Al2B4N3P3 [C222, #21] | DFT (PBEsol) | Hill shear modulus: 113.4 GPa | Young's modulus (Voigt–Reuss–Hill average): 282.9 GPa | Poisson's ratio νH in the Hill approximation: 0.247 | aggregate compressional wave velocity VP: 10.31 km/s | polycrystalline transverse sound velocity: 5.980 km/s
In2SSe2 [Cm, #8] | DFT (PBEsol) | Hill shear modulus: 12.41 GPa | Young's modulus (Voigt–Reuss–Hill average): 31.77 GPa | Poisson's ratio νH in the Hill approximation: 0.280 | aggregate compressional wave velocity VP: 2.835 km/s | polycrystalline transverse sound velocity: 1.568 km/s | Debye temperature ΘD from the average sound velocity: 172.1 K
cubic antiperovskite Mg3NSb | r2SCAN meta-GGA | Hill shear modulus: 68.91 GPa | Young's modulus (Voigt–Reuss–Hill average): 163.7 GPa | elastic stiffness c11: 160.2 GPa | elastic stiffness c12: 50.89 GPa | elastic stiffness c44: 80.45 GPa | maximum phonon frequency at Γ (simulation cell): 461.8 cm-1
Cs2CuAuCl6 [I4/mmm] | MACE-MPA-0 (machine-learned potential) | Hill shear modulus: 6.62 GPa | Young's modulus (Voigt–Reuss–Hill average): 17.08 GPa | elastic stiffness c11: 24.32 GPa | elastic stiffness c12: 13.04 GPa | elastic stiffness c13: 4.06 GPa | elastic stiffness c33: 31.35 GPa
Ca4Co4BCSi2 [C2/m, #12] | PET-OMat-S (machine-learned potential) | Hill shear modulus: 31.81 GPa | Young's modulus (Voigt–Reuss–Hill average): 84.67 GPa | maximum phonon frequency at Γ (simulation cell): 919.6 cm-1 | ΔE_mix vs. Immm Ca2Co2CSi and Immm Ca2Co2BSi: 0.902 meV/atom | Poisson's ratio νH in the Hill approximation: 0.331 | aggregate compressional wave velocity VP: 5.810 km/s
Pd3PtSn4 [Pm, #6] | MACE-MPA-0 (machine-learned potential) | Hill shear modulus: 30.11 GPa | Young's modulus (Voigt–Reuss–Hill average): 80.37 GPa | maximum phonon frequency at Γ (simulation cell): 167.6 cm-1 | ΔE_mix vs. Pnma PdSn and Pnma PtSn: -4.704 meV/atom | Poisson's ratio νH in the Hill approximation: 0.335 | aggregate compressional wave velocity VP: 3.434 km/s
GeSb2Se2Te2 [R-3m, #166] | PET-OMat-S (machine-learned potential) | Hill shear modulus: 19.62 GPa | Young's modulus (Voigt–Reuss–Hill average): 52.48 GPa | elastic stiffness c11: 82.38 GPa | elastic stiffness c12: 45.19 GPa | elastic stiffness c13: 37.42 GPa | elastic stiffness c33: 79.68 GPa
SrPtAs2 [P2/m] | PET-OMAD-S (machine-learned potential) | Hill shear modulus: 26.69 GPa | Young's modulus (Voigt–Reuss–Hill average): 69.97 GPa | Poisson's ratio νH in the Hill approximation: 0.311 | aggregate compressional wave velocity VP: 3.540 km/s | polycrystalline transverse sound velocity: 1.854 km/s | Debye temperature ΘD from the average sound velocity: 216.7 K
CoPt2NiSi2 [R3m, #160] | SevenNet-0 (machine-learned potential) (remark: doubtful: it relaxed to a cell whose proportions differ from the given one's by over 8%) | Hill shear modulus: 21.49 GPa | Young's modulus (Voigt–Reuss–Hill average): 61.87 GPa | elastic stiffness c11: 269.5 GPa | elastic stiffness c12: 169.4 GPa | elastic stiffness c13: 144.0 GPa | elastic stiffness c33: 165.3 GPa
Ir5Cu [P4/mmm, #123] | SevenNet-l3i5 (machine-learned potential) | Hill shear modulus: 101.9 GPa | Young's modulus (Voigt–Reuss–Hill average): 274.9 GPa | elastic stiffness c11: 471.2 GPa | elastic stiffness c12: 198.4 GPa | elastic stiffness c13: 263.1 GPa | elastic stiffness c33: 356.0 GPa
Pt4NbW3 [I4/mmm] | PET-MAD-S 1.6 (machine-learned potential) | Hill shear modulus: 133.1 GPa | Young's modulus (Voigt–Reuss–Hill average): 342.3 GPa | elastic stiffness c11: 542.9 GPa | elastic stiffness c12: 86.57 GPa | elastic stiffness c13: 168.6 GPa | elastic stiffness c33: 463.6 GPa
Mg2AlBiO6 [R3, #146] | SevenNet-l3i5 (machine-learned potential) | Hill shear modulus: 81.58 GPa | Young's modulus (Voigt–Reuss–Hill average): 208.5 GPa | elastic stiffness c11: 272.2 GPa | elastic stiffness c12: 108.4 GPa | elastic stiffness c13: 95.68 GPa | elastic stiffness c33: 265.8 GPa
Ge3N2O3 [Cmcm, #63] | r2SCAN meta-GGA | Hill shear modulus: 85.03 GPa | Young's modulus (Voigt–Reuss–Hill average): 221.3 GPa | Poisson's ratio νH in the Hill approximation: 0.301 | aggregate compressional wave velocity VP: 7.218 km/s | polycrystalline transverse sound velocity: 3.851 km/s
Co2Al3RuCu2 [I4mm, #107] | PET-OMat-S (machine-learned potential) (remark: doubtful: it relaxed to a cell whose proportions differ from the given one's by over 8%) | Hill shear modulus: 59.27 GPa | Young's modulus (Voigt–Reuss–Hill average): 157.8 GPa | maximum phonon frequency at Γ (simulation cell): 385.9 cm-1 | ΔE_mix vs. P4/mmm CoRu2Cu and P4/mmm CoAl2Cu: -8.625 meV/atom | Poisson's ratio νH in the Hill approximation: 0.331 | aggregate compressional wave velocity VP: 5.756 km/s
Hg5SSe4 [I-4m2] | Stillinger-Weber (force field) | Hill shear modulus: 19.72 GPa | Young's modulus (Voigt–Reuss–Hill average): 52.80 GPa | elastic stiffness c11: 83.41 GPa | elastic stiffness c12: 35.63 GPa | elastic stiffness c13: 44.63 GPa | elastic stiffness c33: 74.16 GPa
Cd6ZnS2Se5 [R3m] | Stillinger-Weber (force field) | Hill shear modulus: 33.16 GPa | Young's modulus (Voigt–Reuss–Hill average): 83.45 GPa | elastic stiffness c11: 107.9 GPa | elastic stiffness c12: 36.31 GPa | elastic stiffness c13: 31.33 GPa | elastic stiffness c33: 104.4 GPa
HfNb3C4 [Pm-3m, #221] | SevenNet-0 (machine-learned potential) | Hill shear modulus: 144.8 GPa | Young's modulus (Voigt–Reuss–Hill average): 372.5 GPa | elastic stiffness c11: 581.0 GPa | elastic stiffness c12: 145.8 GPa | elastic stiffness c44: 109.6 GPa | Poisson's ratio νH in the Hill approximation: 0.287
CdMg3O4 [P-4m2] | DFT (PBEsol) | Hill shear modulus: 34.68 GPa | Young's modulus (Voigt–Reuss–Hill average): 94.55 GPa | elastic stiffness c11: 182.0 GPa | elastic stiffness c12: 58.55 GPa | elastic stiffness c13: 105.9 GPa
MgGaScSe2Te2 [C2, #5] | PET-MAD-S 1.6 (machine-learned potential) | Hill shear modulus: 12.69 GPa | Young's modulus (Voigt–Reuss–Hill average): 33.15 GPa | Poisson's ratio νH in the Hill approximation: 0.306 | aggregate compressional wave velocity VP: 3.271 km/s | polycrystalline transverse sound velocity: 1.730 km/s | Debye temperature ΘD from the average sound velocity: 183.5 K
HgZn3SeTe2S [Pm, #6] | PET-OMat-S (machine-learned potential) | Hill shear modulus: 22.07 GPa | Young's modulus (Voigt–Reuss–Hill average): 57.11 GPa | maximum phonon frequency at Γ (simulation cell): 269.2 cm-1 | ΔE_mix vs. Pmm2 HgZn3SeTe3 and Pmm2 HgZn3SeS3: 15.75 meV/atom | Poisson's ratio νH in the Hill approximation: 0.294 | aggregate compressional wave velocity VP: 3.593 km/s
SnSi5 [I-4m2, #119] | DFT (PBEsol) | Hill shear modulus: 51.18 GPa | Young's modulus (Voigt–Reuss–Hill average): 127.0 GPa | elastic stiffness c11: 158.3 GPa | elastic stiffness c12: 30.93 GPa | elastic stiffness c13: 55.54 GPa
RuSi [R-3m] | PET-OMAD-S (machine-learned potential) | Hill shear modulus: 113.5 GPa | Young's modulus (Voigt–Reuss–Hill average): 295.8 GPa | elastic stiffness c11: 455.3 GPa | elastic stiffness c12: 146.8 GPa | elastic stiffness c44: 92.32 GPa | Poisson's ratio νH in the Hill approximation: 0.302
GdIr2Ga2 [I4/mmm, #139] | MACE-MPA-0 (machine-learned potential) | Hill shear modulus: 50.25 GPa | Young's modulus (Voigt–Reuss–Hill average): 133.4 GPa | elastic stiffness c11: 187.4 GPa | elastic stiffness c12: 92.68 GPa | elastic stiffness c13: 101.6 GPa | elastic stiffness c33: 191.8 GPa
SrCaRuH6 [F-43m, #216] | DFT (PBEsol) | Hill shear modulus: 36.51 GPa | Young's modulus (Voigt–Reuss–Hill average): 89.99 GPa | maximum phonon frequency at Γ (simulation cell): 1796 cm-1 | ΔE_mix vs. Fm-3m Sr2RuH6 and Fm-3m Ca2RuH6: 10.94 meV/atom | Poisson's ratio νH in the Hill approximation: 0.232 | aggregate compressional wave velocity VP: 5.146 km/s